We ran r²SCAN on PtBa3O5 [P4/mbm, no. 127] and found that its electronic density of states at the Fermi level N(EF) is 0.74 per eV per atom.
When InAlRuO6 [P-31c] is calculated with r²SCAN, the electronic density of states at the Fermi level N(EF) is 0.32 per eV per atom.
We ran r²SCAN on Sn2Mn2Sc [I4/mmm, no. 139] and found that its electronic density of states at the Fermi level N(EF) is 0.48 per eV per atom.
We ran r²SCAN on Ca2Pt4InSn3 [P-4m2] and found that its electronic density of states at the Fermi level N(EF) is 0.47 per eV per atom.